DFT results

- SrGa12O19 [P63/mmc]: r²SCAN+rVV10 calculated electronic band gap 2.90 eV
- Ag2GeTe2S [Cmc21]: r²SCAN+rVV10 calculated electronic band gap 0.24 eV
- Na$_2$ZnGeO$_4$ [Pmn2$_1$, no. 31]: r²SCAN calculated electronic band gap 2.97 eV
- orthorhombic perovskite LaYO$_3$: DD-RSH-CAM with spin-orbit coupling calculated electronic band gap 7.60 eV
- Cs$_2$Cd$_2$S$_3$ [C2/m, no. 12]: HSE calculated electronic band gap 2.46 eV
- β-Ga$_2$Se$_3$: an optimally tuned hybrid with spin-orbit coupling calculated electronic band gap 2.50 eV [experiment: band gap = 1.98 eV (β, 300 K, electrical)]
- HfTeO$_5$ [C2/c, no. 15]: HSE calculated electronic band gap 3.90 eV
- Ti$_2$NbSnN [Cmcm, no. 63]: r²SCAN calculated electronic band gap 0.00 eV
- InS [P6$_3$/mmc, no. 194]: DD-r²SCANH with spin-orbit coupling calculated electronic band gap 2.11 eV [experiment: InS (orthorhombic, Pnnm): band gap = 2.07 eV (4.2 K)]
- Ag$_2$HgGeSe$_4$ [I$\bar{4}$2m, no. 121]: HSE calculated electronic band gap 0.51 eV
- ZnNiF$_6$ [R$\bar{3}$, no. 148]: r²SCAN+rVV10 calculated electronic band gap 1.88 eV
- γ-PbGe$_4$O$_9$: HSE calculated electronic band gap 5.30 eV
- K$_2$CO$_3$ [P6$_3$/mmc, no. 194]: HSE calculated electronic band gap 5.30 eV
- LiCu$_2$O$_2$ [Pnma, no. 62]: r²SCAN+rVV10 calculated electronic band gap 0.78 eV
- double perovskite Sr$_2$AlTaO$_6$: HSE calculated electronic band gap 5.28 eV
- Ca$_2$Ge$_3$O$_8$ [C2/m, no. 12]: HSE calculated electronic band gap 5.03 eV